DFT results

Formula & Space group & System & Functional & Remark & Result \\
\hline
the hcp Ru(0001) / 12.3 H atoms per nm² / hcp Ru(0001) junction & - & listed from the bottom up, close-packed rows parallel & PBEsol + Landauer transport & the same calculation in r2SCAN missed its lab check on sharp joins of pure metals; an idealized interface & specific resistance 0.112 fΩ m²; mean electron reflection probability 15.9 %; Landauer conductance per area 1.421 ×10¹⁵ S/m² \\
CH2CN on the mixed nickel/silicon-terminated NiSi (111) surface & - & - & rev-vdW-DF2 & this method missed its lab check & formation energy (against CH4(g), NH3(g) and H2(g)) 2.00 eV \\
bare Cu(111) & - & ordered monolayer of the carboxylic acid C3H6O2 (R-COOH → RCOO* + ½ H2, R = ethyl) & BEEF-vdW on rev-vdW-DF2 geometries & this kind of calculation missed its lab check & packing density with the lowest energy per molecule (out of 3.64, 4.55 and 5.21) 4.55 molecules/nm² \\
m-Hf0.5Zr0.5O2 (001) slab in vacuum (P21/c, 5 cation layers) & - & clean surfaces, Hf and Zr occupying alternate lattice planes & r2SCAN+rVV10 & not checked against measurements & spacing between cation layers 1 and 2 (counted from the face with the higher vacuum level) 2.647 Å; spacing between cation layers 2 and 3 (counted from the face with the higher vacuum level) 2.642 Å; spacing between cation layers 3 and 4 (counted from the face with the higher vacuum level) 2.640 Å; spacing between cation layers 4 and 5 (counted from the face with the higher vacuum level) 2.644 Å \\
gas-phase reaction AlH2(acac) → AlH2 + acac & - & acac: acetylacetonate & a collision-limit estimate on CCSD(T)//PBE0-D3(BJ) with Lindemann falloff & not checked against measurements & log10 of an upper bound on the rate constant in s⁻¹ (300 °C, in 100 Pa of N2) -31.8 \\
hydroxylated monoclinic-phase ZrO2 (-111), bridging OH site density 4.5 per nm² & - & reaction OH* + EtSH → SEt* + H2O (surface group's replacement), lateral cell area of 1.33 nm² & HSE06-D3(BJ)//r2SCAN+rVV10 & not checked against measurements; the product isn't quite the equation's & reaction energy (from the separated reactants to the separated products) -0.50 eV; reaction energy (from the separated reactants to the adsorbed products, before desorption) -1.52 eV; desorption energy of the gaseous product 1.02 eV \\
amorphous indium gallium zinc oxide with an atomic ratio of In:Ga:Zn = 2:1:2 & - & In atom (bonded to 4 O; 3.65 Å from the defect) at an O vacancy (charge +2; the missing O was bonded to 1 Ga and 3 Zn; nearest metals Ga at 1.8 Å, Zn at 2.0 Å, Zn at 2.2 Å, Zn at 2.7 Å and In at 3.6 Å) & HSE06 on r2SCAN geometries & such values missed their lab check, which had only other elements; a learned potential made the glass & quadrupole coupling C_Q of ¹¹⁵In -191 MHz \\
non-crystalline In-Ga oxide of metal composition In:Ga = 2:1 & - & O atom (neighbours Ga at 1.91 Å (which has 5 O), In at 2.23 Å (6 O), In at 2.47 Å (6 O), In at 2.50 Å (6 O), In at 2.52 Å (5 O); 2.79 Å from the defect) at interstitial H (charge -1; as H on metal; nearest metals In at 1.8 Å, In at 2.2 Å, Ga at 2.3 Å, In at 2.6 Å and Ga at 3.5 Å) & LAK on r2SCAN geometries & such values missed their lab check; a learned potential made the glass; usually not the lowest form at this charge & quadrupole coupling C_Q of ¹⁷O -3.15 MHz; field-gradient asymmetry η 0.86 \\
Nb2N & P-31m & Cu migration by the interstitial mechanism & PBEsol on r2SCAN geometries & not checked against measurements & migration barrier (within the (001) plane) 1.40 eV; upper bound on the migration barrier (in all three dimensions) 2.84 eV; solution energy at the highest saddle (against bulk Cu) 5.49 eV \\
Zr & P63/mmc & interstitial Cu & PBEsol on r2SCAN geometries & not checked against measurements & solution energy (against bulk Cu) 1.54 eV \\
gaseous Sn(Me)3(OH) in the saturated vapor over solid Sn(Me)3(OH) & - & chain structure, space group P21, an ordered model of a disordered crystal & r2SCAN-D4//rev-vdW-DF2 & the same calculation in rev-vdW-DF2 missed its lab check on differences between like compounds; melting and decomposition are ignored; this method overstates metal-organics' vapor pressures, on average over tenfold & mole fraction (at the temperature where the vapor pressure is 1 Torr) 1 \\
heavily doped InGaZnO4 (R3m) in which 3.1×10²¹ hafnium atoms per cm³ replace 25% of the indium atoms & - & Ga and Zn on separate crystal planes, periodically arranged neutral dopants, cell fixed to the undoped r2SCAN one, spin-orbit interaction omitted & HSE06 on r2SCAN geometries & this method missed its lab check & computed change in the band gap (undoped host with as many electrons in jellium) -0.244 eV; rise of the absorption edge (undoped host with as many electrons in jellium) 1.878 eV; optical effective mass (undoped host with as many electrons in jellium) 0.610 m_e; unscreened plasma energy (undoped host with as many electrons in jellium) 2.63 eV \\
gaseous Zr(OH)2 & - & name: dihydroxozirconium & ωB97X-D3(BJ) & a ground state's spin is unsure & Zr-O distance (center to ligand) 1.945 Å; O-Zr-O angle 146 degrees \\
CaAg2Ge2 & I4/mmm & - & RPBE & not checked against measurements & product ρλ of resistivity and mean free path (constant mean free path, along a) 19.8 ×10⁻¹⁶ Ω m²; product ρλ of resistivity and mean free path (constant mean free path, along c) 11.4 ×10⁻¹⁶ Ω m²; product ρλ of resistivity and mean free path (constant mean free path, averaged over directions) 15.9 ×10⁻¹⁶ Ω m² \\
wet chemical oxidation of the Si-Sn bond in SiGeSn (cluster model Si(OH)3-SnH3) by aqueous H2O2 & - & 3 additional explicit water molecules, 1 M etchant, stepwise oxidation & ωB97M-V/C-PCM//B3LYP-D4 & this method missed its lab check; the vibrations don't confirm a saddle & Gibbs energy of the first transition state relative to the separated reactants (Si-O forms, 25 °C) 56.8 kJ/mol \\
Ge(001)-(2×1) with all other surface sites capped by H & - & reaction Si2H6(g) → SiH3* + SiH3* (dissociative adsorption; SiH3 goes to the Ge atom and SiH3 to the Si atom) at the two atoms of one dimer (bare Ge and bare Si), lateral cell area of 2.56 nm² & HSE06-D3(BJ)//r2SCAN+rVV10 & r2SCAN+rVV10 missed its lab check on barriers & activation barrier (from the adsorbed state) 0.74 eV; transition-state energy (relative to the separated reactants) 0.03 eV; reverse barrier 2.58 eV; overall barrier (largest rise from any state to a later one) 0.74 eV \\